Formula & Case & Functional & Piezoelectrically stiffened longitudinal sound velocity along the c axis [km/s] \\
\hline
wurtzite Al$_{0.75}$Sc$_{0.25}$N:Ti with 18.8% cation-site substitution and 6.25% of cation sites vacant for charge compensation & zero external stress, random alloy modelled by one Al$_{24}$Sc$_{12}$Ti$_9$N$_{48}$ SQS & HSE06 & 7.53 \\